Task: estimate the PBE0-D3(BJ) on r²SCAN+rVV10 geometries result for one triplet O2 molecule in non-crystalline Y₂Si₂O₇ (at one cell's bottleneck, in a ring of 2 Y, 3 Si and 5 O atoms, centred 1.28 Å from the nearest atom of the undisturbed glass, closest contact O to O 2.30 Å) (remark: not checked against measurements; a learned potential made the glass; bonds of the glass change; the search can miss sites where the gas takes an electron or reacts; the gas is partly an ion, which semilocal DFT favours; a lower path may be missing).
Answer: permeation barrier (highest point on the lowest-barrier path through the glass, relative to the free gas) 3.41 eV and overall diffusion barrier along the optimal minimum-energy path (MEP) through the glass, referenced to the lowest-energy site 2.89 eV

Task: estimate the PBE0-D3(BJ)/SMD//B3LYP-D4 with no outer waters result for the aqueous conversion of [SiO(C7H4O3)(OH)2]²⁻ (tetrahedral, singlet, ligand bound by 1 phenolic O) to [Si(C7H4O3)(OH)4]²⁻ (trigonal bipyramidal, singlet, ligand bound by 1 phenolic O) (balanced by liquid water; ligand, in any protonation state: salicylate) (remark: not checked against measurements).
Answer: ΔG° at 25 °C 11.6 kJ/mol

Q: What does HSE06-D3//r²SCAN+rVV10 give for atomic N on H/Ge(110) with a single H bonded to each top Ge atom (coverage 0.74 per nm², reacted: NH2 (with H2 from the surface, on Ge)) (remark: not checked against measurements; other products may be lower)?
A: The energy of reactive adsorption from the gas phase, negative for exothermic adsorption is -4.90 eV.

Task: estimate the r²SCAN ΔSCF result for an O atom (neighbours Ga at 1.94 Å (which has 4 O), Zn at 2.00 Å (4 O), Zn at 2.05 Å (3 O), Zn at 2.10 Å (3 O); 2.64 Å from the defect) at interstitial H (charge -1; as H on metal; nearest metals Zn at 1.6 Å, Zn at 1.7 Å, Zn at 2.9 Å, Zn at 3.1 Å and Zn at 3.2 Å) in non-crystalline In–Ga–Zn oxide with [In]:[Ga]:[Zn] = 1:3:6 (remark: not checked against measurements; a learned potential made the glass; usually not the lowest form at this charge; includes a lasting rearrangement of the glass; without the cell's charged background, about 0.2 eV higher per unit of positive charge).
Answer: XPS chemical shift ΔEb of the O 1s level relative to its mean in the defect-free film 0.10 eV

Q: What does r²SCAN with a full core hole give for an O atom (neighbours In at 2.12 Å (which has 5 O), In at 2.15 Å (5 O), In at 2.18 Å (6 O), In at 2.36 Å (6 O)) in amorphous In-Ga-Zn oxide (In:Ga:Zn = 3:1:1) (defect-free, quenched sample 5, 1 eV broadening, energy scale calibrated to ZnO's measured peak) (remark: not checked against measurements; a learned potential made the glass)?
A: The X-ray absorption cross-section σ at O K-edge peak 1 of 3 is 1.19 Mb, the X-ray absorption cross-section σ at the 2nd of 3 O K-edge peaks is 0.72 Mb and the O K-edge XAS peak height (absolute cross section, 3rd of 3 peaks) is 0.37 Mb.

Q: What does PBE0-D3(BJ)/SMD//B3LYP-D4 give for the aqueous cleavage of the Si-O bond of Si-OH at a corner of the cage Si4O6, whose other corners bear H (a cluster model of SiO2) by water (3 further explicit waters, in pure water, associative path) (remark: this method missed its lab check)?
A: The ΔG‡ at 25 °C (maximum rise in G from the reactants or any prior minimum) is 42.8 kJ/mol and the log10 of the per-bond transition state theory rate in s⁻¹ at 25 °C in pure H2O is 5.3.

Task: estimate the PBEsol at r²SCAN's lattice result for O_N-Va_N in wurtzite AlN [P6₃mc, #186] (charge -1, Cs symmetry, atom: the defect's O, with 3 Al as neighbours).
Answer: largest wavenumber from the one-atom partial Hessian (rest of the lattice frozen) 587 cm^-1

Q: What does DFT (r2SCAN) give for the (0001) surface of BeO [P63mc] (wurtzite structure, 21.9 Å slab, with a stepped cut in a cell of 5.39 × 5.39 Å at 60°, on one of the slab's two faces, for the Be atom 1.20 Å below the outermost atom) (remark: may depend on the slab's thickness)?
A: The Bader charge is 1.73 e and the minimum Be-O distance is 1.527 Å.

Task: estimate the PBEsol + harmonic transition-state theory on rescaled r²SCAN geometries and vibrations result for interstitial Br diffusion in TaN [P6̄2m, #189] (Br on the N site with that N atom displaced, slowest direction, in the (001) plane) (remark: not checked against measurements; the small cell strains the interstitial, raising its energy; the small cell strains the saddle, raising its energy; one saddle of the network is mostly a move of host atoms, with an assumed prefactor; a lower path may have been missed; most of the impurity would be trapped at vacancies, so a measured diffusivity would be lower).
Answer: log10 diffusivity (m²/s, T = 100 °C) -69.6, log10 diffusivity (m²/s, T = 400 °C) -41.1, log10 diffusivity (m²/s, T = 800 °C) -28.0, apparent activation energy of the diffusion coefficient at 400 °C 4.73 eV and base-10 logarithm of the Arrhenius prefactor for diffusion in m²/s at 400 °C -5.8

Q: What does rev-vdW-DF2 give for substitutional Si on the S site in freestanding 1T-PtS₂ monolayer (remark: the same atoms are lower as another defect; such values missed their lab check)?
A: The (0/+) CTL above the VBM is -0.13 eV, the (0/+) CTL below the CBM is 1.89 eV, the defect level ε(+1/0) with respect to the vacuum level is -6.70 eV, the (-/0) CTL above the VBM is 1.58 eV, the (-/0) CTL below the CBM is 0.18 eV and the defect level ε(0/-1) with respect to the vacuum level is -4.98 eV.

Q: What does r²SCAN+rVV10 give for the band of the symmetric N-H stretch of weakly hydrogen-bonded NH2 bonded to Hf and Si (one mode per cell) at the reacting site after the step N-Hf(NH2)(NEtMe)2* + NH3 → N-Hf(NH2)2(NEtMe)* + HNEtMe (earlier: Hf(NEtMe)4 binds at N-H and loses NEtMe as HNEtMe, then NH3 replaces the grafted group's NEtMe with NH2, releasing HNEtMe) on (0001)-oriented β-Si₃N₄ with 6.0 NH₂ and 6.0 NH surface species per nm² (slab model with a cell area of 1.5 nm²) (remark: not checked against measurements; the product may have lower forms)?
A: The infrared intensity I⊥ (per cell, field perpendicular to the surface plane) is 0.0 km/mol.

Q: What does hybrid DFT (HSE06) give for B_Ga-F_N in alpha-GaN (charge +1, spin 1/2, about C1 symmetry, nucleus: F with 2 Ga at 1.95 to 1.97 Å, part of the defect, 2.59 Å from the atom with the most spin) (remark: this charge is never the stable one)?
A: The Voronoi spin population of the atom is 0.128 electrons, the s-orbital spin population in the atom's PAW sphere is 0.013 electrons and the local p-channel spin population (PAW-sphere projection) is 0.036 electrons.

Task: estimate the BEEF-vdW on rev-vdW-DF2 geometries result for an ordered monolayer of the carboxylic acid C5H10O2 (R-COOH → RCOO* + ½ H2, R = butyl) on bare RuAl(110) (3.99 molecules per nm², 1 per cell) (remark: not checked against measurements; r2SCAN+rVV10's magnetism here may be an artefact).
Answer: grafting energy per molecule from the vapour onto the ungrafted surface (favourable when negative) -1.30 eV and Φ_bare 4.90 eV

Q: What does r²SCAN+rVV10 give for an Al atom (in C2H6Al; bonded to 2 C, and to 2 As of the surface) of the adsorbed product of the step AlMe3 → AlMe2* + Me* on pristine GaAs(110) (adsorption density 0.74 nm⁻²) (remark: the product may have lower forms)?
A: The shortest Al–C bond length is 1.95 Å, the distance from Al to its farthest bonded C neighbor is 1.97 Å, the shortest adsorbate–surface Al–As distance is 2.56 Å, the d_max(Al–As_surf) is 2.67 Å and the height h above the top non-H atom of the adsorbate-free slab is 1.5 Å.

Task: estimate the LAK on r²SCAN geometries result for an O atom (neighbours Zn at 1.97 Å (which has 3 O), Zn at 1.98 Å (4 O), Zn at 1.98 Å (3 O), Zn at 1.98 Å (4 O); 2.65 Å from the defect) at an O vacancy (charge 0; the missing O was bonded to 4 Zn; nearest metals Zn at 1.5 Å, Zn at 1.8 Å, Zn at 1.9 Å, Zn at 2.5 Å and Zn at 3.3 Å) in a-Ga-Zn-O (cation ratio Ga:Zn = 1:5) (remark: such values missed their lab check; a learned potential made the glass).
Answer: ¹⁷O quadrupolar coupling constant C_Q -3.58 MHz and quadrupolar asymmetry 0.75

Task: estimate the RPBE ΔSCF on r²SCAN+rVV10 geometries result for a C atom (bonded to 3 H and N; one of 3 alike) of intact adsorbed AlH3(NMe3) on bare Rh(111) (coverage 1.01 per nm²) (remark: not checked against measurements; partly dissociated, with a bond stretched by over 18%; the hole is probably overscreened in this small cell; a charge-transfer final state, so the main line may lie higher).
Answer: core-level C 1s binding-energy shift (relative to C bonded to 3 H and N in gaseous AlH3(NMe3), after adding the adsorbate-free surface's work function) 0.38 eV

Q: What does RPBE//rev-vdW-DF2 give for the reaction Ti(CH3CH(CH2)O)(CH3CH(CH3)O)3* → Ti(CH3CH(CH3)O)3* + CH3CH(CH2)O* on Si/Ti-terminated C54-TiSi2(131) (axes a < b < c) (remark: this method puts whole depositions too far uphill)?
A: The reaction energy for separately adsorbed reactants and products is -1.85 eV.

Task: estimate the DFT (r2SCAN) result for Au_Mg in Al₂MgO₄ spinel (remark: this charge state isn't settled).
Answer: Bader charge of the Au atom in charge state +1 1.11 e

Q: What does B3LYP-D4/C-PCM with 12 explicit outer waters give for [Ce(H₂PO₂)(H₂O)₇]²⁺(aq) (dodecahedral, doublet, ligand bound by 1 O; ligand, in any protonation state: hypophosphite)?
A: The ⟨r(Ce–O_lig)⟩ is 2.430 Å, the Ce–water bond distance (avg.) is 2.598 Å, the hydrogen-bond number NHB (donor: solute, acceptor: outer waters) is 11 and the number of solute–outer water hydrogen bonds with the solute as acceptor is 5.

Q: What does rev-vdW-DF2 give for S substituting for one Si atom at a depth of 2.6 Å in Si/Ti-terminated Ti₅Si₃(0001)?
A: The h_S above the clean-surface top atomic plane is -2.62 Å, the Δr(S) relative to the lattice site is 0.09 Å, the S–Ti NN distance is 2.51 Å, the Bader charge on S is -1.56 e and the max. host atom displacement is 0.10 Å.

Task: estimate the DFT (r2SCAN) result for Ir_Al in ordered Ga₀.₁₂₅Al₀.₈₇₅N [Cm, #8] (ordered alloy, Wyckoff position 4b, coordinated by 4 N at an average distance of 1.89 Å) (remark: this charge state isn't settled).
Answer: Bader charge of the Ir atom in charge state -2 -0.02 e

Q: What does ωB97M-V//r²SCAN+rVV10 give for BCl₃ on the bare GaP(110) surface (molecular adsorption, coverage 0.80 nm⁻²) (remark: the same calculation in r2SCAN+rVV10 missed its lab check)?
A: The E_ads (negative for stable adsorption) is -1.46 eV.

Task: estimate the r²SCAN-D4//ωB97X-D3(BJ) result for gaseous SbMe2(NHtBu) (name: (tert-butylamido)dimethylantimony) (remark: not checked against measurements).
Answer: IP_vert 7.87 eV and AIE 7.13 eV

Q: What does r²SCAN+rVV10 give for the band of the O-H stretch of OH bonded to two Al (mixed with the O-H stretch of weakly hydrogen-bonded OH bonded to two Al; one mode per cell) at the reacting site before the step O-H* + (O)2MoF4* → (O)3MoF3* + HF (earlier: MoF6 binds at O-H and loses F as HF, then the grafted group loses F as HF to another O-H) on hydroxylated α-Al₂O₃(0001) with a bridging OH density of 15.3 nm⁻² (slab model with a cell area of 1.4 nm²) (remark: such values missed their lab check in r2SCAN+rVV10; rough for a hydrogen-bonded group)?
A: The Morse-corrected vibrational frequency is 3606 cm^-1.

Task: estimate the PW6B95-D3(BJ)//ωB97X-D3(BJ) result for the gas-phase abstraction HfI4 + GeH3 → HfI3 + GeH3I (remark: the same calculation in ωB97M-V missed its lab check on activation energies; the saddle lies below the separated products; part of the path wasn't followed, so the barrier may be higher; strong spin-orbit coupling is left out).
Answer: transition-state enthalpy at 298 K (relative to the separated reactants, doublet path) 35.1 kJ/mol

Q: What does r²SCAN ΔSCF on HSE06 geometries give for a Zr atom (bonded to 6 O at 1.94 to 2.55 Å; 2.8 Å from the defect's centre; 1.8 Å into the amorphous ZrO2 from the interface) at interstitial H (charge +1; 0.9 Å into the amorphous ZrO2 from the interface) in a stack of amorphous ZrO₂ film on amorphous SiO₂ (remark: atoms' shifts narrowly missed their lab check; one small model of the interface; includes a wider rearrangement of the stack)?
A: The Zr 3d core-level shift relative to the same atom in the defect-free structure is 0.13 eV.

Q: What does r²SCAN+rVV10 give for the band of the rock of CH3 bonded to Si (mixed with the wag of SiH2 bonded to C and Ge; 2 modes per cell) at the reacting site after the step SiH3CH3(g) → SiH2CH3* + H* (at two bonded surface atoms (bare Ge and bare Ge)) on H/Si(110) (H-capped everywhere but the reacting site) (slab model with a cell area of 1.3 nm²) (remark: the product may have lower forms)?
A: The intensity-weighted average harmonic wavenumber is 873 cm^-1 and the harmonic wavenumber ν̃ of the deuterated analogue (D instead of H) is 678 cm^-1.

Task: estimate the binary-encounter-Bethe (BEB) theory on G0W0 levels//ωB97X-D3(BJ) result for gaseous BH2(vinyl) (name: vinylborane) (remark: this method missed its lab check).
Answer: total electron ionization (EI) cross-section maximum 7.87 Å²

Q: What does harmonic transition-state theory on RPBE//rev-vdW-DF2 give for RuO₄* dissociation to RuO₃* + O* on CH₃/Ru(0001) with 5.9 CH₃ species/nm² (periodic surface cell of 1.02 square nanometres) (remark: an adsorbed state may be short-lived; it may split as it lands; may be too fast, as any rise to the separated fragments isn't counted)?
A: The log₁₀ of the forward rate constant kf (s⁻¹) at 200 °C is 13.0, the log₁₀ of the forward rate constant kf (s⁻¹) at 300 °C is 13.1 and the log₁₀ of the forward rate constant kf (s⁻¹) at 400 °C is 13.1.

Q: What does RPBE ΔSCF on r²SCAN+rVV10 geometries give for a surface Co atom (bonded to 7 Si, and to Al of the adsorbate; 0.5 Å below the adsorbate-free surface's top heavy atom) beside reacted AlMeCl2 (split into AlCl2 (on Co) and CH3 (on Si)) on bare CoSi₂(111) slab whose topmost trilayer is Si–Co–Si (adsorption density 0.91 nm⁻²) (remark: its lab check passed, but had no case like this; other products may be lower)?
A: The Co 2p3/2 CLS relative to the substrate component is -0.07 eV.

Task: estimate the DFT (r2SCAN) result for an O vacancy near the interface of HfO2/SiO2 on Si(001) (model 2) (3.7 Å into the amorphous HfO2 from interface 3, the second interface of SiO2 with HfO2, at a site bonded to 3 Hf, Fermi level at the VBM of Si, against O2 molecules) (remark: one site in one model; not checked against measurements).
Answer: E_f (q = +1) 5.36 eV and E_f (q = 0) 6.22 eV

Task: estimate the HSE06 at r²SCAN's lattice result for Mg_Sc-N_O in cubic Sc₂O₃ [Ia3̄, #206] (defect charge 0, C1 point symmetry).
Answer: bond length r(N–O) in the defect centre 1.530 Å and mean Mg–O distance (defect Mg to 2 O neighbours) 2.012 Å